HfSn2Se6 (space group C2/m, #12) was studied in HSE06@PBE, where its calculated minimum direct band gap equals 1.125 eV.
The (110) surface of AgPAsI (space group Pmm2) (5.5 Å film) was studied in LDA, where its calculated minimum direct band gap equals 0.279 eV.
A two-dimensional (2D) nanosheet of InGaS2 (space group P-3m1, #164) (3-layer-thick film) was studied in PBEsol+D3(BJ), where its calculated minimum direct band gap equals 1.361 eV.
the SiGe (100) surface (space group I-4m2, #119) (7.8 Å layer with hydrogen surface passivation) was studied in PBE0@PBE, where its calculated minimum direct band gap equals 2.462 eV.